First-principles data

Crystal, Symmetry, System, Method, Remark, Result
PtV₂Ta, "Ama2, #40", -, MACE-MPA-0 (machine-learned potential), -, mean atomic volume 15 Å^3/atom
BaRu2BP, I4mm, "(100) surface, 6.0 Å film", HSE06, doubtful: it includes the strain energy of another functional's geometry, E_surf 1.8 J m-2